DFT results

Ta2NbAlCN3 [#25] / PBE (remark: doubtful: the cell and its end members may not have kept one structure) / enthalpy of mixing ΔH_mix from the Pmm2 end members Nb3AlCN3 and Ta3AlCN3: -19.73 meV per atom